With r²SCAN+rVV10, we obtain for neutral interstitial tin (Sn$_\text{i}$) in rhombohedral MgFeSn$_{2}$O$_{6}$ in R3, No. 146 (40-atom supercell) an electronic density of states near the Fermi level (within about 0.4 eV) of 0.106 states/eV per atom, a spin polarisation near the Fermi level of -95.26 %, a M$_{tot}$ per cell of 16 μB and a largest local magnetic moment (spin contribution) of 3.506 μB.
With r2SCAN, we obtain for Pb substituting for In in Y3Ru2In in P4/mmm (1 in 4) a length of lattice vector a of 3.461 Å, a c-axis length of 11.07 Å, a mean dopant–neighbour distance over the 14 closest atoms of 3.433 Å and a volume change per atom of 0.701 %.
Calculations on Ba2SrAg3O6 in C2/m with HSEsol yield a mean atomic volume of 15.5 Å³ per atom.
With WC, we obtain for trigonal Pt$_{4}$PdCu$_{7}$ in P-3m1, No. 164 an electronic density of states near the Fermi level (within about 0.4 eV) of 0.440 states/eV per atom.
With HSE06, we obtain for monoclinic RhPt$_{2}$Bi$_{4}$ in C2/m, No. 12 a calculated E$_{g}$ of 0.00 eV.
Calculations on the (010) facet of monoclinic RbO$_{2}$ in C2/c, No. 15 (9.0 Å thick film) with r²SCAN+D3(BJ) yield a WF of 3.81 eV.
Calculations on a (11-20)-oriented film of ZrAuGa (roughly 9 Å in thickness, outermost Au sites occupied by Ag) with HSEsol yield an electronic density of states near the Fermi level (within about 0.2 eV) of 0.629 states/eV per atom.
Calculations on monoclinic In$_{2}$HfSe$_{3}$ in P2$_{1}$/m, No. 11 with HSE06 yield a calculated E$_{g}$^dir of 0.678 eV.
With r2SCAN, we obtain for the (110) surface of Nb8Ir in I4/mmm (20.5 Å film) an electronic density of states near the Fermi level (within about 0.2 eV) of 0.832 states/eV per atom.
With r²SCAN+D3(BJ), we obtain for an ultrathin sheet of monoclinic TaMoReSe$_{6}$ in Cm, No. 8 (layer count 2) (remark: doubtful) an electron affinity of 4.26 eV.
Calculations on a neutral Nb vacancy in Nb4InTe4Se4 in F-43m (52-atom cell) with r²SCAN+SOC (remark: doubtful: the cells may differ in a second way, such as a distortion that only some of them made, so their differences needn't come from the stated change) yield an electronic density of states near the Fermi level (within about 0.4 eV) of 0.488 states/eV per atom.
Calculations on the (100) facet of tetragonal VNi$_{8}$ in I4/mmm, No. 139 (11.1 Å thick film) with PBEsol yield a surface energy per unit area of 2.87 J/m2.
Calculations on HfTa2WC4 in R3m with rev-vdW-DF2 yield an electronic density of states near the Fermi level (within about 0.4 eV) of 0.305 states/eV per atom.
Calculations on orthorhombic YAgSe$_{2}$ in P2$_{1}$2$_{1}$2$_{1}$, No. 19 with optB88-vdW (remark: doubtful: it includes the strain energy of another functional's geometry) yield a ΔH$_{f}$ of -1.33 eV atom⁻¹.
With r2SCAN, we obtain for a neutral missing cobalt atom (V$_\text{Co}$) in tetragonal Mn$_{2}$CoSi in I4/mmm, No. 139 (32-atom cell, chemical potentials of the pure elements) (remark: doubtful: the cell may not be fully relaxed) a ΔE$_{f}$ of 0.93 eV.
Calculations on a neutral gallium antisite on the nickel site (Ga$_\text{Ni}$) (site 2 of 3) in tetragonal La$_{2}$Ni$_{4}$GaSi$_{3}$ in P-4m2, No. 115 (30-atom supercell) with AM05 yield an electronic density of states near the Fermi level (within about 0.4 eV) of 0.629 states/eV per atom.
Calculations on the (10-10) facet of hexagonal YAuIn in P-62m, No. 189 (6.6 Å thick film) with HSE06 yield a WF of 3.44 eV.
With HSE06@PBE, we obtain for the (100) surface of Cd3SSeTe in Imm2 (6.5 Å film) an electron affinity of 3.89 eV.
With PBEsol, we obtain for the (110) facet of tetragonal Ca$_{5}$ZnIn$_{4}$ in P4/mmm, No. 123 (5.3 Å thick film) (remark: doubtful: the cells may differ in a second way, such as a distortion that only some of them made, so their differences needn't come from the stated change) an electronic density of states near the Fermi level (within about 0.2 eV) of 0.687 states/eV per atom.
With HSE06, we obtain for the (11-20) facet of trigonal CrTiHfN$_{3}$ in P3m1, No. 156 (9.2 Å thick film) (remark: not the ground state) a calculated E$_{g}$ of 0.00 eV.
With r²SCAN+rVV10, we obtain for monoclinic Zr$_{2}$CoGe$_{2}$ in C2/m, No. 12 an electronic density of states near the Fermi level (within about 0.2 eV) of 0.607 states/eV per atom.
Calculations on tetragonal Zr$_{2}$Si$_{2}$TeSe in P4mm, No. 99 with OFR2 (remark: doubtful: it includes the strain energy of another functional's geometry) yield a ΔH$_{f}$ of -1.01 eV atom⁻¹.
Calculations on Ni substituting for Pt (site 4 of 4) in La7RuPt4 in Cm (1 in 12) with r2SCAN yield a length of lattice vector a of 13.84 Å, a lattice parameter b of 4.138 Å, a c-axis length of 12.59 Å, a mean dopant–neighbour distance over the 6 closest atoms of 2.903 Å and a volume change per atom of -0.750 %.
Calculations on a neutral missing bromine atom (V$_\text{Br}$) (next to 1 Pt) in tetragonal Cs$_{2}$PtHgBr$_{6}$ in I4/mmm, No. 139 (30-atom cell, chemical potentials of the pure elements) with PET-OMat-S (machine-learned potential) yield a ΔE$_{f}$ of 1.92 eV.
Calculations on the (010) facet of monoclinic BiGaSe$_{3}$ in P2$_{1}$/m, No. 11 (11.7 Å thick film) with SOGGA (remark: doubtful: it includes the strain energy of another functional's geometry) yield a surface energy per unit area of 0.28 J/m2.
With PBEsol, we obtain for hexagonal CaYRh$_{4}$Sn$_{2}$ in P-6m2, No. 187 a mean atomic volume of 19.2 Å³ per atom.
With r2SCAN, we obtain for a phosphorus-for-carbon substitution (P$_\text{C}$) (site 1 of 3) in rhombohedral Nb$_{6}$C$_{3}$N in R3, No. 146 (1 out of 12) a substitution energy of 1.11 eV.
With SG4, we obtain for monoclinic NaTaBr$_{6}$ in C2/m, No. 12 (remark: doubtful) a m$_{h}$* (harmonic average over directions) of 2.323 m0.
With r2SCAN, we obtain for a neutral Ga vacancy in GaAlAsSb in P-4m2 (32-atom cell, from the pure elements) a ΔE$_{f}$ of 3.03 eV.
Calculations on a neutral missing indium atom (V$_\text{In}$) in tetragonal LaAu$_{3}$In$_{4}$ in P4/mmm, No. 123 (32-atom cell, chemical potentials of the pure elements) with r²SCAN+D3(BJ)-ATM (remark: doubtful: it includes the strain energy of another functional's geometry) yield a ΔE$_{f}$ of 1.49 eV.
With PBEsol, we obtain for the (100) facet of orthorhombic BaCaCdAsBi in Cmc2$_{1}$, No. 36 (4.6 Å thick film) an ionization energy of 2.91 eV.
Calculations on Ca2LaSe3 in P-3m1 with AM05 yield an electronic density of states near the Fermi level (within about 0.4 eV) of 0.296 states/eV per atom.